Relaxed structures from a DFT study of the aqueous equilibrium [LaCl2(H2O)7]⁺ ⇌ [LaCl2(OH)(H2O)4] + 2 H2O + H⁺

They can include metastable forms and fragments. Learned potentials proposed many of the starting structures.

A dissolved species (2 Cl, 13 H, 1 La and 7 O atoms, singlet), relaxed in B3LYP-D4 in a continuum of water:
23
pbc="F F F"
La -0.04 -0.039 0.066
Cl 0.456 2.781 1.106
Cl -1.039 -2.203 1.933
O -2.146 -1.319 -0.939
O -1.351 1.835 -1.291
O 1.705 -2.09 -0.215
O 0.455 -0.538 -2.622
O 2.175 0.393 -0.906
O 1.36 -0.012 2.334
O -1.988 0.839 1.695
H -2.301 -2.032 -0.293
H -1.987 -1.766 -1.785
H -1.157 1.879 -2.24
H -0.986 2.656 -0.912
H 2.326 -1.355 -0.442
H 2.008 -2.446 0.634
H 0.015 0.072 -3.234
H 1.289 -0.08 -2.336
H 2.665 1.204 -0.713
H 0.889 -0.514 3.018
H 1.344 0.917 2.627
H -2.06 0.176 2.403
H -1.631 1.642 2.113

A dissolved species (2 Cl, 9 H, 1 La and 5 O atoms, singlet), relaxed in B3LYP-D4 in a continuum of water:
17
pbc="F F F"
La -0.028 -0.6 0.04
Cl 1.645 -0.271 -2.335
Cl -2.816 -0.471 0.951
O -0.093 0.374 2.501
O 0.388 -2.807 0.442
O -1.632 -1.033 -2.02
O 2.403 0.198 0.755
O -0.248 1.985 -0.648
H 0.594 -3.744 0.531
H 0.096 2.19 -1.532
H 2.88 0.385 -0.073
H -1.399 -0.63 -2.871
H 2.461 1.015 1.276
H 0.427 1.172 2.686
H -2.543 -0.753 -1.833
H -1.127 2.395 -0.615
H -1.007 0.595 2.745

A dissolved species (2 Cl, 11 H, 1 La and 6 O atoms, singlet), relaxed in B3LYP-D4 in a continuum of water:
20
pbc="F F F"
La -0.413 -0.293 -0.171
Cl -0.929 -3.085 0.783
Cl -3.319 0.019 -0.162
O -0.406 -1.233 -2.353
O -0.507 1.371 -2.36
O 1.821 -1.683 0.359
O 1.701 1.282 -0.062
O -1.179 2.153 0.7
O -0.44 -0.446 2.518
H -0.71 -2.084 -2.694
H -0.465 0.489 -2.809
H 0.336 1.807 -2.556
H 1.426 -2.562 0.513
H 2.412 -1.795 -0.403
H 2.37 1.055 0.603
H 1.494 2.217 0.092
H -2.144 2.014 0.721
H -0.928 2.32 1.623
H -0.484 -1.404 2.689
H 0.363 -0.142 2.97

A dissolved species (2 Cl, 7 H, 1 La and 4 O atoms, singlet), relaxed in B3LYP-D4 in a continuum of water:
14
pbc="F F F"
La 0.36 0.342 -0.953
Cl 0.727 -1.93 -2.692
Cl 2.673 2.022 -0.648
O 1.598 -0.726 1.157
O -1.075 1.769 -2.031
O -0.785 1.366 1.178
O -1.24 -1.564 -0.04
H -1.716 1.622 1.084
H -1.233 -1.706 0.92
H -1.66 2.537 -2.034
H 2.508 -0.437 1.33
H 1.631 -1.696 1.173
H -0.746 0.832 1.987
H -1.041 -2.431 -0.43

A dissolved species (2 Cl, 11 H, 1 La and 6 O atoms, singlet), relaxed in B3LYP-D4 in a continuum of water:
20
pbc="F F F"
La -0.273 -0.387 0.281
Cl -2.597 1.262 1.202
Cl -1.626 -2.751 1.269
O -2.361 -0.591 -1.366
O 2.406 0.382 -0.342
O 0.789 -1.133 -1.723
O 0.508 1.268 2.196
O -0.372 1.95 -1.031
O 1.457 -1.848 1.639
H -2.705 -1.489 -1.5
H -3.071 -0.111 -0.902
H 2.04 -0.125 -1.12
H 2.426 1.308 -0.626
H 0.391 -0.977 -2.59
H 1.329 1.761 2.037
H -0.174 1.942 2.352
H -0.407 1.879 -1.998
H -1.217 2.358 -0.772
H 1.121 -2.752 1.76
H 2.335 -1.947 1.236

A dissolved species (2 Cl, 9 H, 1 La and 5 O atoms, singlet), relaxed in B3LYP-D4 in a continuum of water:
17
pbc="F F F"
La 0.015 -0.558 0.038
Cl 1.712 -0.228 -2.331
Cl -2.797 -0.688 0.846
O -0.23 0.494 2.45
O 0.717 -2.636 0.645
O -1.426 -1.211 -2.08
O 2.264 0.708 0.682
O -0.504 1.993 -0.72
H 1.036 -3.513 0.881
H -0.09 2.258 -1.557
H 2.71 0.878 -0.167
H -2.369 -0.991 -2.002
H 2.167 1.578 1.101
H -1.079 0.251 2.853
H -1.133 -0.836 -2.926
H -1.441 2.225 -0.821
H 0.447 0.274 3.109

A dissolved species (2 Cl, 7 H, 1 La and 4 O atoms, singlet), relaxed in B3LYP-D4 in a continuum of water:
14
pbc="F F F"
La -0.535 0.75 0.364
Cl -2.368 0.441 2.559
Cl 1.436 2.737 1.065
O 0.639 -1.116 1.897
O -1.646 1.866 -1.274
O 1.662 0.055 -0.954
O -1.122 -1.478 -0.884
H 0.354 -1.188 2.821
H -0.533 -2.238 -0.752
H -2.104 2.262 -2.024
H 1.532 -0.312 -1.844
H -1.248 -1.416 -1.845
H 1.609 -1.118 1.927
H 2.327 0.754 -1.058

A dissolved species (2 Cl, 5 H, 1 La and 3 O atoms, singlet), relaxed in B3LYP-D4 in a continuum of water:
11
pbc="F F F"
La -0.26 -0.519 0.509
Cl -1.103 -1.881 2.881
Cl -1.242 -1.089 -2.146
O 1.16 1.175 1.128
O 1.813 -1.602 -0.655
O -2.078 1.311 0.123
H 1.566 1.86 0.579
H 2.658 -1.14 -0.526
H 1.758 -1.779 -1.608
H -2.392 1.478 -0.78
H -1.882 2.186 0.495

A dissolved species with 12 outer waters (2 Cl, 37 H, 1 La and 19 O atoms, singlet), relaxed in B3LYP-D4 in a continuum of water:
59
pbc="F F F"
La 0.968 0.889 0.658
Cl 2.218 3.747 0.898
Cl -0.039 -1.369 2.644
O -1.034 -0.228 -0.468
O -0.327 2.769 -0.655
O 2.236 -1.44 -0.03
O 1.664 0.586 -3.433
O 2.682 0.957 -1.017
O 2.794 0.99 2.651
O -0.157 2.447 2.508
H -1.203 -1.184 -0.293
H -1.345 -0.076 -1.401
H -0.418 2.645 -1.639
H 0.274 3.527 -0.526
H 2.824 -0.829 -0.528
H 2.721 -1.697 0.786
H 0.952 1.255 -3.487
H 2.064 0.72 -2.518
H 3.236 1.75 -1.038
H 2.28 1.088 3.487
H 3.274 1.827 2.535
H 0.113 2.076 3.379
H 0.393 3.244 2.389
O -4.088 -1.754 -0.034
H -3.925 -0.874 0.372
H -3.218 -2.203 0.014
O -0.615 2.275 -3.275
H -0.983 2.942 -3.873
H -1.239 1.506 -3.284
O 3.134 -1.812 2.585
H 2.177 -1.89 2.785
H 3.295 -0.849 2.674
O -4.358 -1.193 -2.697
H -5.108 -0.587 -2.797
H -4.318 -1.399 -1.726
O 0.694 -3.257 -1.464
H 1.306 -2.673 -0.961
H 0.509 -2.749 -2.288
O 0.209 -1.655 -3.689
H 0.373 -2.028 -4.569
H 0.816 -0.862 -3.612
O -1.452 -2.873 0.16
H -1.038 -2.702 1.029
H -0.701 -3.13 -0.44
O 0.853 0.953 4.604
H 0.48 0.102 4.288
H 0.789 0.941 5.571
O -1.909 -0.051 -3.005
H -2.817 -0.446 -2.975
H -1.3 -0.731 -3.377
O -3.163 0.677 1.089
H -2.349 0.404 0.612
H -3.26 1.619 0.826
O 4.724 -3.434 4.175
H 4.506 -3.236 5.098
H 4.145 -2.835 3.649
O -2.911 3.337 0.251
H -3.429 3.59 -0.527
H -1.999 3.183 -0.092

A dissolved species with 12 outer waters (2 Cl, 33 H, 1 La and 17 O atoms, singlet), relaxed in B3LYP-D4 in a continuum of water:
53
pbc="F F F"
La 0.741 -1.291 -0.723
Cl 2.11 -1.281 -3.513
Cl -1.598 -2.447 0.859
O 1.004 -0.139 1.651
O 1.469 -3.49 -0.874
O -1.138 -1.087 -2.478
O 3.267 -0.894 -0.13
O 0.728 1.365 -1.176
H 2.102 -3.85 -1.51
H 0.752 1.605 -2.133
H 3.959 -1.119 -0.795
H -1.07 -1.656 -3.279
H 3.382 0.053 0.095
H 1.626 0.611 1.525
H -2.076 -1.142 -2.162
H -0.125 1.709 -0.803
H 0.13 0.244 1.918
O -4.018 1.457 -1.012
H -3.152 1.766 -0.642
H -4.674 1.678 -0.334
O -1.583 2.156 0.011
H -1.598 1.629 0.845
H -1.559 3.102 0.289
O 0.945 1.654 -3.896
H 1.372 0.771 -3.95
H 1.622 2.278 -4.201
O -3.611 -1.226 -1.37
H -3.806 -0.274 -1.181
H -3.234 -1.584 -0.543
O -1.577 0.475 2.172
H -1.816 -0.428 1.876
H -1.771 0.51 3.145
O -0.501 -2.673 -4.655
H -0.752 -2.319 -5.522
H 0.415 -2.355 -4.511
O -0.519 -1.726 5.486
H 0.166 -1.596 6.159
H -0.029 -1.997 4.667
O 4.942 -1.684 -2.162
H 5.598 -1.035 -2.459
H 4.192 -1.588 -2.788
O 2.74 1.738 0.593
H 2.062 1.824 -0.123
H 3.06 2.63 0.791
O 0.734 -2.466 3.16
H -0.011 -2.714 2.578
H 1.051 -1.633 2.747
O -1.512 4.826 0.697
H -1.006 4.994 1.507
H -2.4 5.166 0.892
O -1.997 0.479 4.852
H -1.602 1.258 5.272
H -1.434 -0.285 5.141

A dissolved species with 12 outer waters (2 Cl, 33 H, 1 La and 17 O atoms, singlet), relaxed in B3LYP-D4 in a continuum of water:
53
pbc="F F F"
La 0.352 -1.346 0.783
Cl 1.965 -1.971 -1.754
Cl -2.332 -1.375 2.166
O 0.442 0.036 3.063
O 1.128 -3.254 1.926
O -1.292 -2.361 -0.942
O 2.458 0.16 0.887
O -0.55 0.932 -0.267
H 0.795 -4.161 1.895
H 0.074 1.15 -1
H 3.186 0.179 0.217
H -1.103 -2.277 -1.91
H 2.877 0.112 1.774
H 1.366 -0.009 3.42
H -2.25 -2.136 -0.852
H -0.467 1.624 0.437
H -0.149 -0.275 3.766
O 4.321 0.108 -1.108
H 3.817 -0.63 -1.505
H 4.096 0.886 -1.674
O -3.889 -1.487 -0.615
H -3.636 -0.61 -0.998
H -3.683 -1.398 0.337
O 3.072 -0.251 3.547
H 3.632 0.156 4.224
H 3.189 -1.24 3.623
O -2.915 0.877 -1.622
H -2.089 0.901 -1.076
H -3.473 1.597 -1.241
O 3.458 2.258 -2.637
H 3.81 2.266 -3.54
H 2.54 1.905 -2.721
O -1.369 0.635 -3.859
H -1.698 1.041 -4.675
H -2.046 0.82 -3.16
O 1.015 1.029 -2.512
H 0.24 0.963 -3.117
H 1.319 0.105 -2.386
O 3.122 -2.923 3.572
H 3.911 -3.299 3.155
H 2.36 -3.104 2.923
O -0.664 -2.044 -3.6
H -0.914 -1.107 -3.771
H 0.28 -2.009 -3.35
O -3.176 1.707 2.159
H -3.663 1.871 2.981
H -2.979 0.742 2.164
O -4.377 2.688 -0.148
H -3.979 2.378 0.699
H -4.107 3.615 -0.229
O -0.488 2.468 1.977
H -0.086 1.71 2.455
H -1.452 2.343 2.12
